{"formula": "elementary step MoO2I2* → MoO2I* + I* on Si-covered Mo(321) with 5.4 preadsorbed Si atoms per nm²", "case": "1.11 nm² cell", "xc": "harmonic transition-state theory on rev-vdW-DF2", "remark": "this method missed its lab check on clean surfaces' barriers; it may split as it lands; may be too fast, as any rise to the separated fragments isn't counted", "log10 of the forward rate constant in s⁻¹ (200 °C)": 9.6, "log10 of the forward rate constant in s⁻¹ (300 °C)": 10.1, "log10 of the forward rate constant in s⁻¹ (400 °C)": 10.5}
{"formula": "the reaction CCNH* → CCN* + H* on Pt(111)", "xc": "harmonic transition-state theory on r2SCAN+rVV10//rev-vdW-DF2", "remark": "the same calculation in rev-vdW-DF2 missed its lab check on barriers", "log10 of the forward rate constant in s⁻¹ (200 °C)": 2.7, "log10 of the forward rate constant in s⁻¹ (300 °C)": 4.6, "log10 of the forward rate constant in s⁻¹ (400 °C)": 5.8, "log10 of the backward rate constant in s⁻¹ (300 °C, per site at unit coverages)": 2.6}
{"formula": "the reaction CH3OH* → CH3* + OH* on Ir(100)", "xc": "harmonic transition-state theory on r2SCAN+rVV10//rev-vdW-DF2", "remark": "the same calculation in rev-vdW-DF2 missed its lab check on barriers", "log10 of the forward rate constant in s⁻¹ (200 °C)": -1.9, "log10 of the forward rate constant in s⁻¹ (300 °C)": 0.8, "log10 of the forward rate constant in s⁻¹ (400 °C)": 2.7, "log10 of the backward rate constant in s⁻¹ (300 °C, per site at unit coverages)": -6.9, "log10 of the reaction probability per collision from the gas (300 °C)": -7.7}
{"formula": "reaction Al(CH3)ClI* → AlClI* + CH3* on Al/Cu-terminated η2-CuAl(001) (axes b < c < a)", "xc": "harmonic transition-state theory on r2SCAN+rVV10//rev-vdW-DF2", "remark": "the same calculation in rev-vdW-DF2 missed its lab check on barriers; no saddle was found on the path", "log10 of the forward rate constant in s⁻¹ (200 °C)": 6.8, "log10 of the forward rate constant in s⁻¹ (300 °C)": 8.1, "log10 of the forward rate constant in s⁻¹ (400 °C)": 9.0, "log10 of the backward rate constant in s⁻¹ (300 °C, per site at unit coverages)": 10.6, "log10 of the reaction probability per collision from the gas (300 °C)": 0.0}
{"formula": "the reaction CH3CH2I* → CH3CHI* + H* on Rh(111) precovered with 1.9 acac per nm²", "case": "1.57 nm² cell, acac: acetylacetonate", "xc": "harmonic transition-state theory on r2SCAN+rVV10//rev-vdW-DF2", "remark": "the same calculation in rev-vdW-DF2 missed its lab check on clean surfaces' barriers; the slab's lower magnetic state isn't used", "log10 of the forward rate constant in s⁻¹ (200 °C)": 5.6, "log10 of the forward rate constant in s⁻¹ (300 °C)": 6.7, "log10 of the forward rate constant in s⁻¹ (400 °C)": 7.5, "log10 of the backward rate constant in s⁻¹ (300 °C, per site at unit coverages)": 6.2}
{"formula": "SiH3N(CH3)2* ⟶ N(CH3)2* + SiH3* on Ni/Si-terminated NiSi(111) with an iPr-amd areal density of 1.3 per nm²", "case": "1.54 nm² cell, iPr-amd: N,N'-diisopropylacetamidinate", "xc": "harmonic transition-state theory on r2SCAN+rVV10//rev-vdW-DF2", "remark": "the same calculation in rev-vdW-DF2 missed its lab check on clean surfaces' barriers; an adsorbed state may be short-lived; only an estimate, as no saddle converged; may be too fast, as any rise to the separated fragments isn't counted", "log10 of the forward rate constant in s⁻¹ (200 °C)": 12.3, "log10 of the forward rate constant in s⁻¹ (300 °C)": 12.4, "log10 of the forward rate constant in s⁻¹ (400 °C)": 12.5}
{"formula": "reaction Al(C2H5)3F* + ZrF3* → Al(C2H5)2F* + Zr(C2H5)F3* on D0₂₃-structured ZrAl3(110) with Al termination", "xc": "harmonic transition-state theory on RPBE//rev-vdW-DF2", "remark": "the path's real top is probably higher; only an estimate, as no saddle converged", "log10 of the forward rate constant in s⁻¹ (200 °C, per site at unit coverages)": 8.6, "log10 of the forward rate constant in s⁻¹ (300 °C, per site at unit coverages)": 9.3, "log10 of the forward rate constant in s⁻¹ (400 °C, per site at unit coverages)": 9.8, "log10 of the backward rate constant in s⁻¹ (300 °C, per site at unit coverages)": 6.5}
{"formula": "the reaction Ni(CH2CHCH2)(Cp)* → Ni(cyclo[CCHCHCHCH])(CH2CHCH2)* + H* on Si-terminated NiSi2(111) precovered with 5.2 CH3 per nm²", "case": "1.15 nm² cell", "xc": "harmonic transition-state theory on optB88-vdW//rev-vdW-DF2", "remark": "the same calculation in rev-vdW-DF2 missed its lab check on clean surfaces' barriers; only an estimate, as no saddle converged; may be too fast, as any rise to the separated fragments isn't counted", "log10 of the forward rate constant in s⁻¹ (200 °C)": 5.5, "log10 of the forward rate constant in s⁻¹ (300 °C)": 6.9, "log10 of the forward rate constant in s⁻¹ (400 °C)": 7.9, "log10 of the reaction probability per collision from the gas (300 °C, if the layer doesn't block it)": -4.9}
{"formula": "reaction Ru(hfac)2(CO)2* → Ru(CF3C(O)CC(CF3)O)(hfac)(CO)2* + H* on Ru(0001) precovered with 3.8 NH per nm²", "case": "1.59 nm² cell, hfac: hexafluoroacetylacetonate", "xc": "harmonic transition-state theory on RPBE//rev-vdW-DF2", "remark": "may be too fast, as any rise to the separated fragments isn't counted; the reactant is unbound in this method, so this means little", "log10 of the forward rate constant in s⁻¹ (200 °C)": -7.0, "log10 of the forward rate constant in s⁻¹ (300 °C)": -3.6, "log10 of the forward rate constant in s⁻¹ (400 °C)": -1.2}
{"formula": "reaction Ni(iPr-amd)2* → Ni(iPr-amd)* + iPr-amd* on Al/Ni-terminated NiAl(110) precovered with 12.2 Al per nm²", "case": "1.64 nm² cell, iPr-amd: N,N'-diisopropylacetamidinate", "xc": "harmonic transition-state theory on r2SCAN+rVV10//rev-vdW-DF2", "remark": "the same calculation in rev-vdW-DF2 missed its lab check on clean surfaces' barriers; the surface itself rearranges; the saddle has no imaginary mode on a rigid slab; may be too fast, as any rise to the separated fragments isn't counted", "log10 of the forward rate constant in s⁻¹ (200 °C)": 8.8, "log10 of the forward rate constant in s⁻¹ (300 °C)": 9.5, "log10 of the forward rate constant in s⁻¹ (400 °C)": 9.9}
{"formula": "Ti(CH3)Cl3(ads) → TiCl3(ads) + CH3(ads) on mixed-terminated (Si/Ti) Ti5Si3(0001)", "xc": "harmonic transition-state theory on RPBE//rev-vdW-DF2", "remark": "the program warned about an electronic state; a stray imaginary mode, so a lower structure may lie near; it probably has a faster way to split", "log10 of the forward rate constant in s⁻¹ (200 °C)": 7.6, "log10 of the forward rate constant in s⁻¹ (300 °C)": 8.6, "log10 of the forward rate constant in s⁻¹ (400 °C)": 9.3, "log10 of the backward rate constant in s⁻¹ (300 °C, per site at unit coverages)": -6.1}
{"formula": "reaction Ti(N(CH3)2)3(Cp)* → Ti(cyclo[CCHCHCHCH])(N(CH3)2)3* + H* on Si-terminated C54-TiSi2(111)", "xc": "harmonic transition-state theory on r2SCAN+rVV10//rev-vdW-DF2", "remark": "the same calculation in rev-vdW-DF2 missed its lab check on barriers", "log10 of the forward rate constant in s⁻¹ (200 °C)": 2.2, "log10 of the forward rate constant in s⁻¹ (300 °C)": 4.0, "log10 of the forward rate constant in s⁻¹ (400 °C)": 5.3, "log10 of the reaction probability per collision from the gas (300 °C)": -5.2}
{"formula": "reaction Si2Cl6* → 2 SiCl3* on Si-terminated PtSi(011) (axes b < a < c) precovered with 3.8 CH2CHCH2 per nm²", "case": "1.58 nm² cell", "xc": "harmonic transition-state theory on rev-vdW-DF2", "remark": "this method missed its lab check on clean surfaces' barriers; the barrier may be too low, as DFT didn't follow the whole path; DFT didn't follow the whole path; may be too fast, as any rise to the separated fragments isn't counted", "log10 of the forward rate constant in s⁻¹ (200 °C)": -1.0, "log10 of the forward rate constant in s⁻¹ (300 °C)": 1.4, "log10 of the forward rate constant in s⁻¹ (400 °C)": 3.1, "log10 of the reaction probability per collision from the gas (300 °C, if the layer doesn't block it)": -10.7}
{"formula": "the reaction Sc(acac)3* → Sc(CH3C(O)CHC(CH2)O)(acac)2* + H* on Al/Sc-terminated Al3Sc(111) precovered with 4.9 CH3 per nm²", "case": "2.03 nm² cell, acac: acetylacetonate", "xc": "harmonic transition-state theory on RPBE//rev-vdW-DF2", "remark": "may be too fast, as any rise to the separated fragments isn't counted; the reactant is unbound in this method, so this means little", "log10 of the forward rate constant in s⁻¹ (200 °C)": 1.8, "log10 of the forward rate constant in s⁻¹ (300 °C)": 3.8, "log10 of the forward rate constant in s⁻¹ (400 °C)": 5.2}
{"formula": "decomposition of SiH2I2* to SiHI2* + H* over silicon-terminated CoSi2(111) with preadsorbed iodine (6.3 atoms/nm²)", "case": "1.12 nm² cell", "xc": "harmonic transition-state theory on optB88-vdW//rev-vdW-DF2", "remark": "the same calculation in rev-vdW-DF2 missed its lab check on clean surfaces' barriers; the layer has a lower arrangement that the search missed", "log10 of the forward rate constant in s⁻¹ (200 °C)": 3.4, "log10 of the forward rate constant in s⁻¹ (300 °C)": 5.1, "log10 of the forward rate constant in s⁻¹ (400 °C)": 6.4, "log10 of the reaction probability per collision from the gas (300 °C, if the layer doesn't block it)": -6.8}
{"formula": "the reaction SiHI3* → SiI3* + H* on Si-terminated Mo5Si3(110)", "xc": "harmonic transition-state theory on rev-vdW-DF2", "remark": "this method missed its lab check on barriers; it probably has a faster way to split; DFT didn't follow the whole path", "log10 of the forward rate constant in s⁻¹ (200 °C)": 9.0, "log10 of the forward rate constant in s⁻¹ (300 °C)": 9.6, "log10 of the forward rate constant in s⁻¹ (400 °C)": 10.0, "log10 of the backward rate constant in s⁻¹ (300 °C, per site at unit coverages)": -4.7, "log10 of the reaction probability per collision from the gas (300 °C)": -0.5}